First-principles data

With rVV10, we obtain for GeH₃BCl₅NSi in No. 11 (remark: without LO-TO splitting) a highest-frequency Γ mode without LO–TO splitting of 2166 cm-1.

With LDA, we obtain for MgPt₄Zn₃ intermetallic in No. 139 (remark: doubtful: it includes the strain energy of another functional's geometry) an E_form of -0.6 eV per atom.

Calculations on TaNb₅P₆ (tantalum niobium phosphide) in No. 38 (-3% biaxial strain in the (100) plane, other dimensions held) with GGA-PBEsol yield a mean density of states in a window of roughly ±0.4 eV centred on EF of 0.274 states/eV per atom, an E_strain of 39.11 meV per atom and a mean in-plane stress σ∥ (positive = tensile) of -14.05 GPa.

With GGA-PBEsol, we obtain for MgCd₆S₇ (magnesium cadmium sulfide) in No. 160 (+1.5% biaxial strain in the (0001) plane, other dimensions held) a directional harmonic mean hole mass ⟨1/mh*⟩⁻¹ of 0.391 m0, an E_strain of 3.980 meV per atom and a mean in-plane stress σ∥ (positive = tensile) of 1.962 GPa.

Calculations on MgTiFe₄ intermetallic in No. 216 (+1% uniaxial strain along [111]) with SCAN+rVV10 (remark: doubtful) yield a net magnetization of 1.1 μB per atom.

With PBEsol+DMFT, we obtain for Hf₂Rh₂Zn intermetallic in No. 71 a maximum dynamically screened moment of a d shell in the paramagnetic state of 0.000 μB, a highest instantaneous on-site magnetic moment of the d electrons of 1.190 μB and an effective mass enhancement of 1.021.

Calculations on 2H-TaSe₂ (+2.4% uniaxial strain along [1-100]) with rVV10 yield a mean density of states in a window of roughly ±0.2 eV centred on EF of 0.874 states/eV per atom, an E_strain of 5.041 meV per atom and a tension-positive uniaxial stress of 2.957 GPa.

With r²SCAN, we obtain for V₃Mo₅ intermetallic in No. 229 a Poisson's ratio νH in the Hill approximation of 0.339, a polycrystalline longitudinal elastic wave velocity vl of 6.413 km s⁻¹, a transverse acoustic velocity vT in polycrystalline form of 3.162 km s⁻¹ and a ΘD (elastic) of 431.4 K.

Calculations on AsCl₃ in No. 148 with r2SCAN+D3(BJ) yield a computed lowest direct band-gap energy E_dir of 4.085 eV.

With HSE, we obtain for VNiAs in Pnma (+3% uniaxial strain along [100], other dimensions held) a mean density of states in a window of roughly ±0.4 eV centred on EF of 0.292 states/eV per atom, an E_strain of 10.28 meV per atom and a tension-positive uniaxial stress of 8.268 GPa.

Calculations on VHf₂SeS₅ in No. 8 (at 1 GPa) with rVV10 yield a mean density of states in a window of roughly ±0.2 eV centred on EF of 0.468 states/eV per atom, a spin polarization around the Fermi energy of 93.97 % and a maximum site-projected spin moment of 1.110 μB.

With PET-OMat-S (machine-learned potential), we obtain for Rb₂LiMnH₆ (rubidium lithium manganese hydride) in No. 164 a stiffness matrix element C44 of 2.47 GPa, a Poisson's ratio νH in the Hill approximation of 0.266, a polycrystalline longitudinal elastic wave velocity vl of 3.123 km s⁻¹, a transverse acoustic velocity vT in polycrystalline form of 1.763 km s⁻¹ and a ΘD (elastic) of 236.0 K.